DFT results

Within r2SCAN with HSE06 band edges, P on Si's site in β-Si3N4 [P63/m] (in the growth that favours it most) is found to have a charge-state +1 formation energy (EF at the VB maximum) of -1.55 eV, a charge-state 0 formation energy (EF at the VB maximum) of 3.19 eV, a charge-state -1 formation energy (EF at the VB maximum) of 6.54 eV, a charge-state -2 formation energy (EF at the VB maximum) of 11.78 eV and a charge-state -3 formation energy (EF at the VB maximum) of 16.61 eV.